DFT-HSE06 run on diamond cubic Si [Fd-3m], As on Si's site next to Se on Si's site, charge 0, spin 1/2, about C3v symmetry, nucleus: Si with 4 Si at 2.36 Å, 3.68 Å from the atom with the most spin, mean of 6 alike (remark: probably depends on the cell's size) finished: net spin on the atom (in its Voronoi cell) = 0.013 electrons, net s spin on the atom (in its PAW sphere) = 0.002 electrons, net p spin on the atom (in its PAW sphere) = 0.001 electrons, net d spin on the atom (in its PAW sphere) = 0.001 electrons
r2SCAN on HSE06 geometries run on monoclinic HfO2, scandium dopant on a hafnium site paired with a carbon dopant on an oxygen site, charge +1, spin 1, on the O site with 3 Hf at a mean 2.08 Å, about C1 symmetry, nucleus: Hf with 6 O at 2.04 to 2.27 Å and 1 C at 2.46 Å, 2.46 Å from the atom with the most spin (remark: the ground state is unsure) finished: net spin on the atom (in its Voronoi cell) = 0.091 electrons
DD-PBE0 on HSE06 geometries run on zinc-blende SiGe [F-43m], S on Si's site, an ordered alloy, charge +1, spin 1/2, about Td symmetry, nucleus: Ge with 4 Si at 2.40 to 2.41 Å, 3.83 Å from the atom with the most spin, mean of 12 alike finished: net spin on the atom (in its Voronoi cell) = 0.010 electrons
DFT-HSE06 run on cubic Y2O3, chlorine dopant on an oxygen site, charge 0, spin 1/2, about C1 symmetry, nucleus: Y with 6 O at 2.27 to 2.34 Å, 3.62 Å from the atom with the most spin finished: net spin on the atom (in its Voronoi cell) = 0.108 electrons, net s spin on the atom (in its PAW sphere) = 0.006 electrons, net p spin on the atom (in its PAW sphere) = 0.012 electrons, net d spin on the atom (in its PAW sphere) = 0.057 electrons, net f spin on the atom (in its PAW sphere) = 0.003 electrons
PBEsol on HSE06 geometries run on Hf1 O4 Zr1 [Pc], tungsten dopant on a hafnium site paired with an aluminum dopant on a hafnium site, polar orthorhombic phase, Hf and Zr in alternate (001) planes, charge 0, spin 1/2, about C1 symmetry, nucleus: Zr with 7 O at 2.06 to 2.27 Å, 3.39 Å from the atom with the most spin finished: net spin on the atom (in its Voronoi cell) = 0.013 electrons
DFT-HSE06 run on rutile SnO2, technetium dopant on a tin site, charge +1, spin 1, about C2h symmetry, nucleus: Tc with 6 O at 1.94 to 1.99 Å, part of the defect and with the most spin finished: net spin on the atom (in its Voronoi cell) = 1.615 electrons, net s spin on the atom (in its PAW sphere) = 0.008 electrons, net p spin on the atom (in its PAW sphere) = 0.006 electrons, net d spin on the atom (in its PAW sphere) = 1.561 electrons, net f spin on the atom (in its PAW sphere) = 0.002 electrons
DD-PBE0 on HSE06 geometries run on sinoite (Si2N2O), nitrogen-on-oxygen antisite paired with a fluorine dopant on an oxygen site, charge +1, spin 1/2, about Cs symmetry, nucleus: Si with 4 N at 1.70 to 1.74 Å, 1.7 Å from the atom with the most spin, mean of 2 alike finished: net spin on the atom (in its Voronoi cell) = 0.003 electrons
DFT-HSE06 run on rutile GeO2, cadmium dopant on a germanium site, charge -1, spin 1/2, about D2h symmetry, nucleus: Cd with 6 O at 2.07 to 2.11 Å, part of the defect and with the most spin finished: net spin on the atom (in its Voronoi cell) = 0.193 electrons, net s spin on the atom (in its PAW sphere) = -0.019 electrons, net p spin on the atom (in its PAW sphere) = -0.021 electrons, net d spin on the atom (in its PAW sphere) = 0.220 electrons
r2SCAN on HSE06 geometries run on A-La2O3, hydrogen interstitial paired with an aluminum dopant on a lanthanum site, charge 0, spin 1/2, about C1 symmetry, nucleus: La with 7 O at 2.33 to 2.80 Å and 1 H at 2.69 Å, with the most spin (remark: this charge is never the stable one; the cell is far too small for this state) finished: net spin on the atom (in its Voronoi cell) = 0.139 electrons
DFT-HSE06 run on monoclinic ZrO2 [P2_1/c], fluorine interstitial paired with a fluorine dopant on an oxygen site, charge +1, spin 1/2, on the O site with 3 Zr at a mean 2.09 Å, about C1 symmetry, nucleus: F with 1 O at 2.09 Å, 3 Zr at 2.18 to 2.63 Å and 1 F at 2.24 Å, part of the defect, 2.09 Å from the atom with the most spin finished: net spin on the atom (in its Voronoi cell) = 0.126 electrons, net s spin on the atom (in its PAW sphere) = 0.003 electrons, net p spin on the atom (in its PAW sphere) = 0.123 electrons
DFT-HSE06 run on 2H-AlN, manganese dopant on an aluminum site, charge -1, spin 5/2, about C3v symmetry, nucleus: Mn with 4 N at 2.06 to 2.08 Å, part of the defect and with the most spin finished: net spin on the atom (in its Voronoi cell) = 4.529 electrons, net s spin on the atom (in its PAW sphere) = 0.028 electrons, net p spin on the atom (in its PAW sphere) = 0.073 electrons, net d spin on the atom (in its PAW sphere) = 4.270 electrons
DFT-HSE06 run on cubic In2O3, fluorine interstitial paired with a molybdenum dopant on an indium site, charge +1, spin 1/2, on the In site with 6 O at a mean 2.19 Å, about C1 symmetry, nucleus: F with 1 Mo at 2.07 Å, 2 In at 2.21 to 2.37 Å and 2 O at 2.30 to 2.36 Å, part of the defect, 2.07 Å from the atom with the most spin finished: net spin on the atom (in its Voronoi cell) = 0.018 electrons, net p spin on the atom (in its PAW sphere) = 0.003 electrons
DD-PBE0 on HSE06 geometries run on 4H-SiC [P6_3mc], magnesium dopant on a silicon site paired with an arsenic dopant on a silicon site, 4H polytype, charge +1, spin 1, on the hexagonal site of Si and the quasi-cubic site of Si, about Cs symmetry, nucleus: Si with 4 C at 1.86 to 1.90 Å, 1.86 Å from the atom with the most spin finished: net spin on the atom (in its Voronoi cell) = 0.004 electrons
PBEsol on HSE06 geometries run on cubic GaP, platinum dopant on a gallium site, charge +1, spin 1, about Cs symmetry, nucleus: Pt with 4 P at 2.31 to 2.34 Å, part of the defect and with the most spin (remark: the ground state is unsure) finished: net spin on the atom (in its Voronoi cell) = 0.500 electrons
r2SCAN on HSE06 geometries run on tetragonal SrTiO3, chromium dopant on a titanium site, charge 0, spin 1, about C1 symmetry, nucleus: Ti with 6 O at 1.87 to 2.06 Å, 3.86 Å from the atom with the most spin, mean of 2 alike (remark: some of the distortion may be the host's own) finished: net spin on the atom (in its Voronoi cell) = 0.010 electrons
DFT-HSE06 run on Ga1 In1 O4 Zn1 [P2/m], vanadium dopant on a gallium site, Ga and Zn ordered in rows, charge 0, spin 1, about Cs symmetry, nucleus: V with 5 O at 1.89 to 2.14 Å, part of the defect and with the most spin finished: net spin on the atom (in its Voronoi cell) = 1.855 electrons, net s spin on the atom (in its PAW sphere) = 0.012 electrons, net p spin on the atom (in its PAW sphere) = 0.011 electrons, net d spin on the atom (in its PAW sphere) = 1.822 electrons